Computed values

Calculations on the ligand transfer F* + Hhfac → hfac* + HF, which hands hfac to a top Si atom (originally bonded to 3 N and 1 F) on β-Si3N4(0001) surface terminated with 6.0 F and 6.0 NH per nm² (1.50 nm² supercell) with rev-vdW-DF2//r²SCAN+rVV10 (remark: r2SCAN+rVV10 missed its lab check on barriers) yield an intrinsic barrier from the adsorbed state of 2.12 eV, a transition state energy with respect to the separated reactants of 1.66 eV, an activation energy of the reverse reaction, measured from the adsorbed products of 1.14 eV and an effective activation energy Ea,eff (largest uphill climb from any state to a later one, desorption included) of 2.12 eV.
With rev-vdW-DF2//r²SCAN+rVV10, we obtain for the reaction BH3(g) → BH2* + H* (dissociative adsorption; BH2 goes to the Ge atom and H to the Si atom) at the two atoms of one dimer (bare Si and bare Ge) on clean Si0.5Ge0.5(001)-(2×1), coherently strained to the Si lattice constant (−2.0%) (2.36 nm² supercell) (remark: r2SCAN+rVV10 missed its lab check on barriers; one random arrangement of the alloy) a forward reaction barrier from the adsorbed state of 0.14 eV and an ETS relative to separated reactants of -1.36 eV.